Calculated properties

1. wurtzite gallium nitride [P6₃mc], Mn-on-Ga substitution, charge +2, spin 1, about C3v symmetry, nucleus: Ga with 4 N at 1.94 to 1.96 Å, 5.53 Å from the atom with the most spin, mean of 3 alike: r²SCAN on HSE06 geometries ⁶⁹Ga nuclear quadrupole coupling eQV_zz/h 5.65 MHz, site spin magnetisation (Voronoi-cell integration) 0.001 electrons
2. beta-gallium(III) oxide [C2/m], Zn-on-Ga substitution, charge +1, spin 1, on the Ga site with 4 O at a mean 1.84 Å, about Cs symmetry, nucleus: Ga with 6 O at 1.93 to 2.09 Å, 3.36 Å from the atom with the most spin, mean of 2 alike: HSE06 ⁶⁹Ga nuclear quadrupole coupling eQV_zz/h -15.4 MHz, nuclear quadrupole coupling asymmetry η 0.44, site spin magnetisation (Voronoi-cell integration) -0.002 electrons, net s-electron spin within the atom's projector augmented-wave sphere -0.001 electrons, PAW-sphere p spin population of the atom -0.002 electrons
3. IGZO [P2/m], pair made of a native O interstitial and a Si-on-Ga substitution, Ga and Zn ordered in rows, charge 0, spin 1/2, about C1 symmetry, nucleus: Ga with 5 O at 1.83 to 2.16 Å, 3.46 Å from the atom with the most spin: HSE06 (remark: this charge is never the stable one) ⁶⁹Ga nuclear quadrupole coupling eQV_zz/h -28.1 MHz, nuclear quadrupole coupling asymmetry η 0.87, site spin magnetisation (Voronoi-cell integration) -0.001 electrons, net s-electron spin within the atom's projector augmented-wave sphere -0.003 electrons, PAW-sphere p spin population of the atom -0.003 electrons, d contribution to the site's PAW-sphere spin magnetisation 0.005 electrons